{"formula": "KNa2BP2", "sg": "I4/mmm, #139", "xc": "r²SCAN", "atomic volume [Å^3/atom]": 25.6}
{"formula": "Ga5P2AsBi2", "sg": "C2, #5", "xc": "r²SCAN", "remark": "doubtful: the gap is so narrow that the bands may be inverted", "hole effective mass m_h* harmonically averaged over directions [m_e]": 0.048}